surface step BH3* + F* → BH2* + HF* on the (111) face of molybdenum | rev-vdW-DF2 (remark: this method missed its lab check) | E_act vs. separately adsorbed reactants: 1.36 eV
surface step CH2CC* + O* → CHCC* + OH* on the (211) face of iridium | RPBE//rev-vdW-DF2 | E_act vs. separately adsorbed reactants: 2.09 eV
Langmuir-Hinshelwood step hfac* + H2O* → Hhfac* + OH* on Ru(0001), Hhfac: hexafluoroacetylacetone (enol), hfac: hexafluoroacetylacetonate | RPBE//rev-vdW-DF2 (remark: a lower minimum lies just before the saddle) | E_act vs. separately adsorbed reactants: 0.26 eV
the reaction RhCl3* + B* → RhCl2* + BCl* on Rh(111) | RPBE//rev-vdW-DF2 | E_act vs. separately adsorbed reactants: 0.48 eV
conversion of AlI* + H* to Al* + HI* over Al3Ti(110) with Al termination | r²SCAN+rVV10//rev-vdW-DF2 (remark: the same calculation in rev-vdW-DF2 missed its lab check; only an estimate, as no saddle converged) | E_act vs. separately adsorbed reactants: 2.23 eV
surface step Al(CH3)3Br* + TaBr4* → Al(CH3)2Br* + Ta(CH3)Br4* on the aluminum-terminated (110) face of Al3Ta | rev-vdW-DF2 (remark: this method missed its lab check; only an estimate, as no saddle converged; further bonds break past the saddle) | E_act vs. separately adsorbed reactants: 1.74 eV
Al(CH3)2Cl(ads) + TiCl4(ads) → Al(CH3)2Cl2(ads) + TiCl3(ads) on Al-terminated γ-TiAl(110) | rev-vdW-DF2 (remark: this method missed its lab check; only an estimate, as no saddle converged) | E_act vs. separately adsorbed reactants: 0.98 eV